We ran r2SCAN with semicore states on an O atom (bonded to 3 In and 1 Ga at 2.06 to 2.26 Å) in amorphous In-Ga oxide (In:Ga = 1:5) (defect-free, quenched sample 8) (remark: such values missed their lab check; a learned potential made the glass; the sign means little, as η is near 1) and found that its ¹⁷O quadrupolar coupling constant C_Q is -2.02 MHz.
We ran HSE06 on r2SCAN geometries on an O atom (bonded to 4 In; 3.13 Å from the defect) at an O vacancy with one H 2.2 Å away (charge -1; as H on metal; the missing O was bonded to 2 In and 1 Zn; the metals nearest to the vacant site are Zn at 1.7 Å, In at 1.7 Å, In at 1.9 Å, Zn at 3.1 Å and Zn at 3.5 Å) in amorphous InZnO_x (In/Zn = 1/1) (remark: such values missed their lab check; a learned potential made the glass; it may ionize in a larger cell; metals trap two of the electrons, and in HSE06 such forms are almost never as stable as charge +1) and found that its ¹⁷O quadrupolar coupling constant C_Q is -0.68 MHz.